According to r2SCAN+rVV10, orthorhombic AsSbSiZn (#24) has a calculated band gap of 0.68 eV.